DFT results

HSE06-D3(BJ)//r2SCAN+rVV10 predicts that the reaction Al* + CO(g) → Al(CO)* at a top Al atom (originally bonded to 3 F and 3 O) on fluorinated α-Al2O3(0001) with 10.2 F/nm² (1.37 nm² cell of a rebuilt version of the surface) (remark: not checked against measurements; the starting site has a lower form; the surface has many rebuilt forms, and lower ones may exist) has an energy of reaction for ligand uptake of -0.85 eV. r2SCAN+rVV10 gives the reaction La* + F* + iPrOH(g) → La(OiPr)* + HF(g) at a top La atom (originally bonded to 9 F) on LaF3 (0001) (surface unit cell of 1.33 nm²) (remark: not checked against measurements) an energy of reaction for ligand uptake of 0.37 eV. rev-vdW-DF2//r2SCAN+rVV10 gives the reaction Hf* + F* + HBr(g) → HfBr* + HF(g) at a top Hf atom (originally bonded to already come out onto the surface, 6.3 Å from its site, and has 6 F) on m-HfO2(-111) fluorinated to 18.3 F per nm² (1.31 nm² cell of a rebuilt version of the surface) (remark: not checked against measurements; the surface has many rebuilt forms, and lower ones may exist; the surface is metastable, as it has a lower form) an energy of reaction for ligand uptake of 0.00 eV. RPBE//r2SCAN+rVV10 predicts that the reaction HfBr* + F* + HBr(g) → HfBr2* + HF(g) at a top Hf atom (originally bonded to already come out onto the surface, 6.3 Å from its site, and has 6 F) on m-HfO2(-111) fluorinated to 18.3 F per nm² (1.31 nm² cell of a rebuilt version of the surface) (remark: not checked against measurements; the surface has many rebuilt forms, and lower ones may exist; the surface is metastable, as it has a lower form) has an energy of reaction for ligand uptake of 0.40 eV.